DFT results

otavite (CdCO₃) by a calculation of effective masses (r2SCAN on HSE06's structure, without spin-orbit coupling) -> absolute VBM offset between spin channels 0.00 eV
Hg₃ZrS₂Cl₆ in P2₁/c by a calculation of effective masses (r2SCAN on HSE06+D3's structure, without spin-orbit coupling) -> absolute VBM offset between spin channels 0.00 eV